At the r²SCAN level, a N_{S} center (next to 1 Cd and 3 Mg) in ordered Mg₀.₄Cd₀.₆S₀.₆Se₀.₄ [Cm] (1 in 9) (remark: doubtful: the moment doesn't fit the electron count, so bands are partly filled on this k-mesh) shows a total spin moment per cell of 0.556 Bohr magnetons and a largest single-site spin moment (m_max) of 0.143 Bohr magnetons.
At the r²SCAN level, the (100) surface of Sr2NiH5 [I4mm] (7.8 Å film) shows a work function of 2.3 eV.